Compound	Case	Theory	Remark	Relative energy with respect to the ferroelectric Pca2_1 phase [meV per formula unit]
Pbcn-phase HfO2 supercell with substitutional doping of 6.25 Gd per 100 cations and 3.12 F per 100 anions	stress-free, one quasi-random Hf30Gd2O62F2 cell	r²SCAN+rVV10	not checked against measurements	75.4
Sr/Ta co-doped tetragonal HfO2 (P42/nmc) with 6.25% Sr and 12.5% Ta on the cation sites	stress-free, one quasi-random Hf26Ta4Sr2O64 cell	PBEsol	the same calculation in r2SCAN+rVV10 missed its lab check; the tetragonal cell is distorted, and is tetragonal only on average	12.4
P21/c Hf0.5Zr0.5O2 with 12.5% of the cations replaced by La and 6.25% by Mo	stress-free, one quasi-random Hf13Zr13La4Mo2O64 cell	r2SCAN	not checked against measurements; the monoclinic phase is strongly distorted	-33.9
Al/P co-doped tetragonal HfO2 (P42/nmc) with 3.12% Al and 3.12% P on the cation sites	stress-free, one quasi-random Hf30AlPO64 cell	LDA	the same calculation in r2SCAN+rVV10 missed its lab check; a more distorted form of the stress-free polar phase is lower; the tetragonal cell is distorted, and is tetragonal only on average	-26.0
antipolar orthorhombic (Pbca) ZrO2 co-doped with 3.12 cat.% Si and 3.12 cat.% Ti	stress-free, one quasi-random Zr30SiTiO64 cell	r2SCAN	not checked against measurements; the polar phase is strongly distorted	14.5
tetragonal (P42/nmc) Hf0.5Zr0.5O2 with Sr on 6.25% of the cation sites and W on 6.25% of the cation sites	stress-free, one quasi-random Hf14Zr14Sr2W2O64 cell	r2SCAN	the same calculation in r2SCAN+rVV10 missed its lab check; the tetragonal cell is distorted, and is tetragonal only on average	-9.9
monoclinic (P21/c) Hf0.5Zr0.5O2 with Sc on 6.25% of the cation sites and P on 6.25% of the cation sites	stress-free, one quasi-random Hf14Zr14Sc2P2O64 cell	LDA	not checked against measurements	-41.2
antipolar orthorhombic (Pbca) HfO2 with Li on 6.25% of the cation sites and compensating vacancies on 4.69% of the O sites	stress-free, one quasi-random Hf30Li2O61 cell	PBEsol	not checked against measurements	-7.7